[LAK on r2SCAN geometries] amorphous InGaZnO4, O atom (bonded to 2 In and 1 Ga; 2.74 Å from the defect) at an O vacancy (charge +2; the missing O was bonded to 1 In, 1 Ga and 1 Zn; nearest metals In at 2.1 Å, Ga at 2.3 Å, Zn at 2.4 Å, In at 3.0 Å and In at 3.4 Å) (remark: such values missed their lab check; a learned potential made the glass): quadrupole coupling C_Q of ¹⁷O = 2.83 MHz